Calculated properties

Q: What does hybrid DFT (HSE06) give for K3RbZnAs2 (R3m)?
A: The calculated band-gap energy is 1.3 eV.

Task: estimate the DFT (r2SCAN) result for SrO2 (Pa-3).
Answer: mass per unit volume 4.144 g/cc, ⟨dNN⟩ 1.845 Å, lattice parameter a 5.766 Å and avg. NN distance at the Sr site (6 neighbors) 2.525 Å
Experiment gives SrO2 (tetragonal, I4/mmm) a density of 4.7 g/cm³.

Task: estimate the DFT (r2SCAN) result for Na2Ag2ThS4 (C2/m).
Answer: avg. NN distance at the Na site (11 neighbors) 3.368 Å

Q: What does r2SCAN+D3(BJ)-ATM give for MgZnS2 (Pmc2_1)?
A: The low-frequency dielectric constant is 7.

Task: estimate the DFT (r2SCAN) result for ThCdNAs (R-3m) (-0.75% uniaxial strain along [11-20]).
Answer: energy difference ΔE with respect to the unstrained lattice 0.459 meV/atom and axial stress under uniaxial loading (tensile positive) -0.943 GPa

Q: What does PET-OMat-S (machine-learned potential) give for Cs3VO4 (Imm2)?
A: The volume per atom is 25 Å^3/atom.

Q: What does DFT-PBEsol give for Sc2ZrN3 (Immm) (-0.5% uniaxial strain along [010])?
A: The calculated band-gap energy is 0.0 eV.

Q: What does optB88-vdW give for Sr2CoCu (R3m)?
A: The enthalpy of formation is 0.1 eV atom⁻¹.

Task: estimate the DFT-PBEsol result for ScBi2O4Br (P4/mmm).
Answer: average electron effective mass 0.23 m_0

Task: estimate the SevenNet-l3i5 (machine-learned potential) result for Ru3Sn2Si (Cmmm) (remark: doubtful: it relaxed to a cell whose proportions differ from the given one's by over 8%; without LO-TO splitting).
Answer: top zone-centre optical mode 341 cm^-1

Q: What does PET-OMat-S+D3(BJ) (machine-learned potential) give for Rb2ZrCl4Br2 (I4/m) (remark: without LO-TO splitting)?
A: The top zone-centre optical mode is 301 cm^-1.

Q: What does rVV10 give for Sc4Te3 (R-3m)?
A: The DOS near EF (about ±0.2 eV) is 0.844 states/eV per atom, the shear modulus (VRH average) is 29.38 GPa, the isotropic Young's modulus in the Voigt–Reuss–Hill (VRH) scheme is 75.40 GPa, the elastic stiffness c11 is 95.35 GPa, the elastic stiffness c12 is 26.50 GPa and the elastic stiffness c13 is 47.56 GPa.

Q: What does DFT (LDA) give for RbGaBr3 (C2/m)?
A: The average electron effective mass is 0.65 m_0.

Task: estimate the GLLB-SC result for SiGeN2O (P1).
Answer: calculated lowest direct band-gap energy E_dir 6.011 eV

Task: estimate the r2SCAN+SOC result for TaW2NbP4 (P-6m2).
Answer: enthalpy of formation -0.7 eV atom⁻¹

Task: estimate the PET-OMat-S (machine-learned potential) result for Ge5C3 (Cm).
Answer: volume per atom 15 Å^3/atom